compound  case  functional  remark  result
surface-hydroxylated bixbyite-structured Y2O3(111) bearing 3.1 bridge-bonded OH per nm²  Cl atom (in Cl3Hf; bonded to Hf, and to Y of the surface; one of 2 alike) of reacted HfCl4 (split into Cl3Hf (on O and Y) and Cl (on Y)), surface coverage 0.52 nm⁻²  r2SCAN+rVV10  other products may be lower  internuclear distance of the chlorine-hafnium bond 2.54 Å; bond length between adsorbate Cl and surface Y 2.90 Å; height h above the top non-H atom of the adsorbate-free slab 1.7 Å
Si0.5Ge0.5(100), with OH on each dimer's Si and H on its Ge, on alternate sides of the row  Cl atom (bonded to Hf; one of 4 alike) of intact adsorbed HfCl4, coverage 0.82 per nm²  r2SCAN+rVV10  one random arrangement of the alloy  internuclear distance of the chlorine-hafnium bond 2.34 Å; height h above the top non-H atom of the adsorbate-free slab 2.8 Å